Simulation summary

| Formula | Space group | System | Functional | Remark | Result |
|---|---|---|---|---|---|
| chromium monosilicide | #194 | (11-20)-oriented surface, 8.3-Å-thick slab | GGA-PBE | doubtful | density of electronic states g(E) within roughly 0.2 eV on either side of the Fermi level 0.389 states/eV per atom; electron spin polarization in an energy window around EF -7.71 % |
| VNbO4 | #113 | (100)-oriented surface, 9.4-Å-thick slab | GGA-PBEsol | - | density of electronic states g(E) within roughly 0.2 eV on either side of the Fermi level 0.415 states/eV per atom; electron spin polarization in an energy window around EF 93.48 %; highest spin magnetic moment among all atomic sites 1.806 Bohr magnetons |
| 2H-vanadium disulfide | - | isolated sheet, N = 4 layers | r²SCAN | - | density of electronic states g(E) within roughly 0.2 eV on either side of the Fermi level 0.134 states/eV per atom; electron spin polarization in an energy window around EF -34.89 %; highest spin magnetic moment among all atomic sites 1.009 Bohr magnetons |
| Sn2GeSi | P3m1 | - | GGA-PBEsol | - | density of electronic states g(E) within roughly 0.2 eV on either side of the Fermi level 0.262 states/eV per atom; avg. Fermi velocity vF 4.416 10⁵ m/s; Hill shear modulus 21.75 GPa; Hill-averaged Young's modulus 57.38 GPa; second-order elastic constant C11 74.62 GPa; second-order elastic constant C12 41.32 GPa |
| Pr | Fm-3m | (111) surface, 5.2 Å film | GGA-PBEsol | - | density of electronic states g(E) within roughly 0.2 eV on either side of the Fermi level 6.800 states/eV per atom; electron spin polarization in an energy window around EF 79.07 %; highest spin magnetic moment among all atomic sites 2.057 Bohr magnetons |
| Ta2W2CN3 | #156 | - | r²SCAN | - | density of electronic states g(E) within roughly 0.2 eV on either side of the Fermi level 0.237 states/eV per atom |
| NbMoS4 | Pmma | sheet, 1 layer | PBE+D3(BJ) | - | density of electronic states g(E) within roughly 0.2 eV on either side of the Fermi level 0.489 states/eV per atom |
| TaSiC2 | R3m | - | GGA-PBE | - | density of electronic states g(E) within roughly 0.2 eV on either side of the Fermi level 0.370 states/eV per atom; avg. Fermi velocity vF 3.809 10⁵ m/s |
| copper | - | (110)-oriented surface, 5.0-Å-thick slab | LDA (VWN) | doubtful | density of electronic states g(E) within roughly 0.2 eV on either side of the Fermi level 0.376 states/eV per atom |
| ZrSSe | #186 | - | PBE+D3(BJ) | doubtful | density of electronic states g(E) within roughly 0.2 eV on either side of the Fermi level 0.175 states/eV per atom |
| NiCu | C2/m | - | AM05 | doubtful | density of electronic states g(E) within roughly 0.2 eV on either side of the Fermi level 1.078 states/eV per atom |
| ThGeTe | #139 | - | r²SCAN | doubtful | density of electronic states g(E) within roughly 0.2 eV on either side of the Fermi level 0.137 states/eV per atom |